Formula  Symmetry  Functional  Mean electron mass [electron masses]
InAsS4  I-4  mBJ  1.11
SrB<sub>2</sub>Te<sub>4</sub>  Cccm, No. 66  TASK  0.39
FrAuSe  Cmcm, No. 63  DFT (LDA)  0.19
gold(I) chloride  I4<sub>1</sub>/amd, No. 141  GLLB-SC  1.25